DFT results

B1 C1 Zr2 (Cmcm) was studied in r2SCAN, where its density of states within about 0.2 eV of the Fermi energy equals 0.331 states/eV per atom, its shear modulus (VRH average) equals 143.6 GPa, its aggregate Young's modulus Y (VRH) equals 347.6 GPa, its ν (Hill average) equals 0.210, its polycrystalline longitudinal elastic wave velocity v_l equals 7.877 km/s and its transverse elastic wave velocity in the polycrystal equals 4.770 km/s.